First-principles data

SrMgZn2Si2 (space group C2/m) / AM05 / density of states within about 0.4 eV of the Fermi energy 0.214 states/eV per atom
(1 1 0) Ru5Pt4 surface (space group I4/mmm), 11.5-Å-thick slab / r2SCAN+SOC / WF 5.2 eV
Ba2LaTaO6 (space group C2/m), As substituting for O (4-fold site), 1 in 24 / r2SCAN+rVV10 / total magnetic moment per cell 1 μB / largest single-site spin moment (m_max) 0.413 μB
PbSnS2 (space group P-1), V(Sn)×, 32 atoms per supercell, pure elements as reference / r2SCAN+rVV10 (remark: doubtful: the cells may differ in a second way, such as a distortion that only some of them made, so their differences needn't come from the stated change) / energy of formation 0.6 eV
Ir7Pt (space group Fm-3m), Ir(Pt)×, 32-site supercell, μ_Ir at the Ir-rich limit / LDA / energy of formation -0.2 eV
K2HF (space group R-3m), V(K)×, supercell of 52 atoms / r²SCAN / computed maximum bandgap in the neighbourhood of the Fermi energy 4.072 eV / computed electronic gap between occupied and empty levels 0.000 eV
NbMo2Se4Te2, W(Mo) (next to 6 Se) in a sheet, 1-in-6 replacement / N12 (remark: doubtful: the cells may differ in a second way, such as a distortion that only some of them made, so their differences needn't come from the stated change) / density of states within about 0.4 eV of the Fermi energy 0.560 states/eV per atom
ScAuIn5 (space group P4/mmm) / mBEEF / density of states within about 0.4 eV of the Fermi energy 0.413 states/eV per atom
HfVO4 (space group P21/c) / PBEsol / volume per atom 10 Å3/atom
SrMgZnGa2 (space group I-4m2) / PET-OMAD-S (machine-learned potential) / formation energy from the elements -0.4 eV per atom
CsMgAgSe2 (space group C2/m), neutral Ag vacancy, 30-atom cell, from the pure elements / HSE06 (remark: doubtful: it includes the strain energy of another functional's geometry) / energy of formation 1.6 eV
(0001) Au2ZnGa2 surface (space group P-3m1), 15.8-Å-thick slab / PBEsol / density of states within about 0.2 eV of the Fermi energy 0.331 states/eV per atom